Calculated properties

* Ba2Mn2Fe7GaO16 in Pc: r2SCAN+U volume 12.7 Å³ per atom
* NbTi2NiN5 in C2/m, No. 12: DFT (r2SCAN) volume 9.7 Å³ per atom
* Zr2GeN4 in Pmma: DFT (r2SCAN) volume 12.5 Å³ per atom
* NbTa2LaN6 in C2/m, No. 12: DFT (r2SCAN) volume 13.5 Å³ per atom
* MoSnO5 in I-4m2, No. 119: r2SCAN+rVV10 volume 14.1 Å³ per atom
* HfCa4As4 in R3, No. 146: DFT (r2SCAN) volume 24.7 Å³ per atom
* VSnF4 in P2_1/c, No. 14: r2SCAN+U+rVV10 volume 14.4 Å³ per atom
* AuGeP in R3m, No. 160: r2SCAN+rVV10 volume 21.4 Å³ per atom
* AuZnF3 in P2_1/m, No. 11: DFT (r2SCAN) volume 13.9 Å³ per atom
* BiGeNbSe6 in P1: r2SCAN+rVV10 volume 26.6 Å³ per atom
* HfPdBi2O6 in Ima2, No. 46: r2SCAN+rVV10 volume 14.8 Å³ per atom
* GeN in P2_1/m, No. 11: DFT (r2SCAN) volume 13.5 Å³ per atom
* NbHf2Co2N5 in P2_1/m, No. 11: DFT (r2SCAN) volume 10.7 Å³ per atom
* Be3PN in R3c, No. 161: DFT (r2SCAN) volume 9.0 Å³ per atom
* FeCuC in P-1: DFT (r2SCAN) volume 11.1 Å³ per atom
* In3Ge3Te5 in P1, No. 1: r2SCAN+rVV10 volume 32.5 Å³ per atom